Computed values

near-interface V_O, SiO2 on Si-strained Si0.75Ge0.25(110), distance to interface 2 = 2.6 Å, in a-SiO2, Si coordination number 2 by TASK (remark: one site in one model; one charge is only metastable; its rebonding leaves an atom further out short of a bond; the same calculation in HSE06 missed its lab check) => Fermi level position above the Si0.75Ge0.25 VBM where the stable charge state changes between +2 and 0 -0.94 eV
S at the Si site near the interface of HfO2/SiO2 on Si0.75Ge0.25(001) pseudomorphic to Si, Si0.75Ge0.25 side, 2.5 Å from interface 1, i.e. the upper (001) face of Si0.75Ge0.25 meeting SiO2 by HISS (remark: one site in one model; includes a wider rearrangement of the stack; the same calculation in HSE06 missed its lab check) => Fermi level position above the Si0.75Ge0.25 VBM where the stable charge state changes between +2 and +1 0.10 eV, Fermi level position above the Si0.75Ge0.25 VBM where the stable charge state changes between +1 and 0 0.87 eV
B on Si's site with added H near the interface of pseudomorphic Si0.75Ge0.25 on Si(001), depth in Si0.75Ge0.25 = 0.7 Å, relative to interface 1 by r2SCAN (remark: one site in one model; one charge is only metastable; the passivant doesn't stay bonded at the defect; the same calculation in HSE06 missed its lab check) => Fermi level position above the Si0.75Ge0.25 VBM where the stable charge state changes between 0 and -1 1.46 eV, Fermi level position above the Si0.75Ge0.25 VBM where the stable charge state changes between 0 and -2 0.87 eV